formula, space group, case, method, result
Al2PAs(110), I-42d, 7.9 Å slab, HLE16, E_vac − E_VBM 6.91 eV
MgCrF6, P312, "neutral Cr interstitial, 24-atom cell", DFT (LDA), net μ_spin per cell 12 Bohr magnetons; largest local spin magnetic moment μ_spin 3.054 Bohr magnetons
FeBi2F8, C2/m, "neutral Bi self-interstitial, 33-atom cell, μ_i = μ_i(pure element)", DFT (r2SCAN), formation energy E_f 3.15 eV
YPt2Ge2, P4/nmm, "neutral Ge vacancy defect (5-fold site), 30-atom host supercell", DFT (r2SCAN), density of states within about 0.4 eV of the Fermi energy 0.482 states/eV per atom
Y3IrAg2(10-10), P-3m1, 8.6 Å slab, DFT (PBEsol), density of states within about 0.2 eV of the Fermi energy 0.712 states/eV per atom
tetragonal cerium niobate(001), -, 5.6 Å slab, TASK, total magnetic moment per atom 0.17 μB/atom
MgLaCu, P-62m, "neutral antisite La on the Cu sublattice (9-fold site), 27-atom host supercell", hybrid DFT (HSE06), density of states within about 0.4 eV of the Fermi energy 0.694 states/eV per atom
MgCd3S2Se2(11-20), R3m, 4.2 Å slab, AM05, theoretical band gap E_g 2.61 eV